DFT results

| crystal | symmetry | case | functional | remark | result |
|---|---|---|---|---|---|
| β-phase Si₃N₄ (0001) surface with areal densities of 6.0 NH₂/nm² and 6.0 NH/nm² | - | band of the N-H stretch of weakly hydrogen-bonded NH bonded to two Si (one mode per cell) at the reacting site after the step N-H* + Si(nPr)Cl3 → N-Si(nPr)Cl2* + HCl, lateral cell size 1.5 nm² | PBEsol | such values missed their lab check in r2SCAN+rVV10; the product may have lower forms | vibrational frequency in the harmonic approximation 3305 1/cm |
| 4H-SiC | P63mc | vacancy of C next to interstitial H, 4H polytype, charge -1, C1 symmetry, local vibrational mode: the highest of 2, an asymmetric Si-H-Si stretch | RPBE at r2SCAN's lattice | rough, as the stretch pulls hard on its neighbours | harmonic mode frequency ω at a supercell size of 96 sites 1608 1/cm |
| gaseous ScH2⁺ | - | singlet, cation of: scandium dihydride | ωB97X-D3(BJ) | a ground state's spin is unsure | harmonic wave number ν̃ of vibration 1 of 3 in order of increasing energy 524 1/cm; harmonic wave number ν̃ of vibration 2 of 3 in order of increasing energy 1767 1/cm; harmonic wave number ν̃ of vibration 3 of 3 in order of increasing energy 1818 1/cm |
| gaseous MoBr3 | - | name: molybdenum tribromide | ωB97X-D3(BJ) | - | harmonic wave number ν̃ of vibration 1 of 6 in order of increasing energy 50 1/cm; harmonic wave number ν̃ of vibration 2 of 6 in order of increasing energy 64 1/cm; harmonic wave number ν̃ of vibration 3 of 6 in order of increasing energy 64 1/cm; harmonic wave number ν̃ of vibration 4 of 6 in order of increasing energy 245 1/cm; harmonic wave number ν̃ of vibration 5 of 6 in order of increasing energy 348 1/cm; harmonic wave number ν̃ of vibration 6 of 6 in order of increasing energy 348 1/cm |
| hydroxylated α-Al2O3(0001), with 15.3 bridging OH per nm² | - | band of the C-C stretch of CH bonded to two C (mixed with the antisymmetric deformation of CH3 bonded to C; the lower in wavenumber of 2 such; one mode per cell) at the reacting site after the step O-H* + Hf(MeCp)2Me(OMe) → O-Hf(MeCp)2(OMe)* + CH4, 1.4 nm² cell | rev-vdW-DF2 | such values missed their lab check in r2SCAN+rVV10; the product may have lower forms | vibrational frequency in the harmonic approximation 1414 1/cm |
| 2H-AlN | - | Oᵢ, charge 0, Cs symmetry, local vibrational mode: the only one | HSE06 at r2SCAN's lattice | - | vibrational frequency in the harmonic approximation 1118 1/cm |
| gaseous TaH3⁻ | - | quartet, anion of: tantalum trihydride | ωB97X-D3(BJ) | - | harmonic wave number ν̃ of vibration 1 of 6 in order of increasing energy 399 1/cm; harmonic wave number ν̃ of vibration 2 of 6 in order of increasing energy 474 1/cm; harmonic wave number ν̃ of vibration 3 of 6 in order of increasing energy 475 1/cm; harmonic wave number ν̃ of vibration 4 of 6 in order of increasing energy 1514 1/cm; harmonic wave number ν̃ of vibration 5 of 6 in order of increasing energy 1515 1/cm; harmonic wave number ν̃ of vibration 6 of 6 in order of increasing energy 1595 1/cm |
| α-cristobalite SiO2(101) with 4.9 single silanols per nm² | - | band of the O-H stretch of weakly hydrogen-bonded OH bonded to Si (one mode per cell) at the reacting site before the step O-H* + Hf(MeCp)2Me(OMe) → O-Hf(MeCp)2(OMe)* + CH4, 1.6 nm² cell | PBEsol | such values missed their lab check in r2SCAN+rVV10 | vibrational frequency in the harmonic approximation 3493 1/cm |
| β-Ga₂O₃ | C2/m | C_O, charge -1, at a 3-fold site of O, Cs symmetry, local vibrational mode: the highest of 2 | HSE06 at r2SCAN's lattice | its lab check passed, but had no case like this | vibrational frequency in the harmonic approximation 902 1/cm |
| otherwise H-covered Si(110) | - | band of the Si-H stretch of SiH bonded to three Si (3 modes per cell) at the reacting site after the step BH3(g) → BH2* + H* (at two bonded surface atoms (bare Si and bare Si)), 1.3 nm² cell | PBEsol | the product may have lower forms | harmonic vibrational frequency (intensity-weighted average) 2094 1/cm |
| InGaZnO4 | P2/m | Al on Zn's site next to interstitial O, Ga and Zn ordered in rows, charge +1, C1 symmetry, local vibrational mode: the 3rd highest of 4 | r²SCAN | its lab check passed, but had no case like this; may lie within the host's longitudinal optical band | vibrational frequency in the harmonic approximation 718 1/cm; ¹⁸O-labelled mode wavenumber in the harmonic approximation (label replacing the ¹⁶O of the defect) 712 1/cm |
| alpha-Ge | - | Oᵢ-Oᵢ complex, at the measured lattice, charge 0, Cs symmetry, local vibrational mode: the highest of 4, shared by the defect's O and O | PBEsol | - | vibrational wavenumber in the harmonic approximation using a cell with 64 sites and a single k point 743 1/cm |
| monoclinic HfO₂ | P2₁/c | V_Hf-Hᵢ complex, charge -1, at a 3-fold site of O, C1 symmetry, local vibrational mode: the 3rd highest of 3, shared by the defect's O and H | r²SCAN | its lab check passed, but had no case like this; the structure may be metastable in r2SCAN; the structure changed as it relaxed | vibrational frequency in the harmonic approximation 889 1/cm; ¹⁸O-labelled mode wavenumber in the harmonic approximation (label replacing the ¹⁶O of the defect) 870 1/cm; harmonic vibrational frequency with one ¹⁶O atom 1.47 Å from the defect's O replaced by ¹⁸O 874 1/cm |
| bare ruthenium (0001) substrate | - | band of the N-N stretch of NH2 bonded to N and Ru (mixed with the skeletal bend at Ru bonded to N and 9 Ru; one mode per cell) at the reacting site after the step N2H4 → NHNH2* + H* (N2H4 dissociates at a bond to H), lateral cell size 1.0 nm² | rev-vdW-DF2 | such values missed their lab check in r2SCAN+rVV10; the product may have lower forms | vibrational frequency in the harmonic approximation 885 1/cm |
| zinc blende GaP | - | Hᵢ, charge -1, C3v symmetry, local vibrational mode: the 2nd highest of 2, a bend or wag of H across its bond to Ga, 2-fold degenerate | PBEsol at r2SCAN's lattice | - | vibrational wavenumber in the harmonic approximation using a cell with 64 sites and a single k point 793 1/cm |
| HfZrO₄ | Pc | C_O-Hᵢ complex, polar orthorhombic phase, Hf and Zr in alternate (001) planes, charge -3, at a 4-fold site of O, C1 symmetry, local vibrational mode: the 3rd highest of 4 | r²SCAN | the structure may be metastable in r2SCAN | vibrational frequency in the harmonic approximation 1069 1/cm |
| zinc blende SiGe | - | P_Ge-Hᵢ complex, an ordered alloy, charge 0, C3v symmetry, local vibrational mode: the 4th highest of 4, 2-fold degenerate | r²SCAN | - | vibrational frequency in the harmonic approximation 430 1/cm |
| c-BN | - | Hᵢ, charge -1, C3v symmetry, local vibrational mode: the highest of 2, mainly a stretch of B-H | RPBE at r2SCAN's lattice | rough, as the stretch pulls hard on its neighbours | vibrational frequency in the harmonic approximation 2416 1/cm |
| alpha-SnO | - | Y_Sn-Hᵢ complex, charge 0, C4v symmetry, local vibrational mode: the highest of 2, mainly a stretch of Y-H | RPBE at r2SCAN's lattice | - | vibrational frequency in the harmonic approximation 1338 1/cm |
| gaseous RuS3⁺ | - | doublet, rearranged, cation of: ruthenium trisulfide | ωB97X-D3(BJ) | - | harmonic wave number ν̃ of vibration 1 of 6 in order of increasing energy 122 1/cm; harmonic wave number ν̃ of vibration 2 of 6 in order of increasing energy 124 1/cm; harmonic wave number ν̃ of vibration 3 of 6 in order of increasing energy 323 1/cm; harmonic wave number ν̃ of vibration 4 of 6 in order of increasing energy 363 1/cm; harmonic wave number ν̃ of vibration 5 of 6 in order of increasing energy 586 1/cm; harmonic wave number ν̃ of vibration 6 of 6 in order of increasing energy 690 1/cm |
| zinc blende InP | F4̄3m | Si_In-V_In complex, charge -2, Cs symmetry, local vibrational mode: the highest of 6 found about its light atoms, mainly a stretch of P-Si | RPBE at r2SCAN's lattice | further local modes may be missing | vibrational wavenumber in the harmonic approximation using a cell with 64 sites and a single k point 444 1/cm |
| gaseous Zr(O)H⁺ | - | singlet, cation of: hydridooxozirconium | ωB97X-D3(BJ) | - | harmonic wave number ν̃ of vibration 1 of 3 in order of increasing energy 581 1/cm; harmonic wave number ν̃ of vibration 2 of 3 in order of increasing energy 1089 1/cm; harmonic wave number ν̃ of vibration 3 of 3 in order of increasing energy 1834 1/cm |
| cubic Y₂O₃ | Ia3̄ | Si_Y, charge -1, C1 symmetry, local vibrational mode: the highest of 3 | r²SCAN | its lab check passed, but had no case like this | vibrational frequency in the harmonic approximation 759 1/cm; harmonic vibrational frequency with silicon-30 substituted for the defect's silicon-28 atom 750 1/cm |
| NH₂/OH/NH-terminated amorphous Si₂N₂O (1.7, 3.4 and 3.4 groups/nm², respectively) | - | band of the scissor of NH2 bonded to Si (2 modes per cell), lateral cell size 1.2 nm² | rev-vdW-DF2 | such values missed their lab check in r2SCAN+rVV10; one small patch, and a learned potential made the glass | harmonic vibrational frequency (intensity-weighted average) 1535 1/cm |
| gaseous GaClBr2⁻ | - | doublet, anion of: dibromochlorogallium | ωB97X-D3(BJ) | - | harmonic wave number ν̃ of vibration 1 of 6 in order of increasing energy 72 1/cm; harmonic wave number ν̃ of vibration 2 of 6 in order of increasing energy 91 1/cm; harmonic wave number ν̃ of vibration 3 of 6 in order of increasing energy 116 1/cm; harmonic wave number ν̃ of vibration 4 of 6 in order of increasing energy 234 1/cm; harmonic wave number ν̃ of vibration 5 of 6 in order of increasing energy 257 1/cm; harmonic wave number ν̃ of vibration 6 of 6 in order of increasing energy 335 1/cm |
| gaseous CoCl2⁻ | - | triplet, anion of: cobalt dichloride | ωB97X-D3(BJ) | - | harmonic wave number ν̃ of vibration 1 of 4 in order of increasing energy 101 1/cm; harmonic wave number ν̃ of vibration 2 of 4 in order of increasing energy 103 1/cm; harmonic wave number ν̃ of vibration 3 of 4 in order of increasing energy 283 1/cm; harmonic wave number ν̃ of vibration 4 of 4 in order of increasing energy 395 1/cm |
| gaseous PdBr2 | - | name: palladium dibromide | ωB97X-D3(BJ) | - | harmonic wave number ν̃ of vibration 1 of 3 in order of increasing energy 81 1/cm; harmonic wave number ν̃ of vibration 2 of 3 in order of increasing energy 295 1/cm; harmonic wave number ν̃ of vibration 3 of 3 in order of increasing energy 301 1/cm |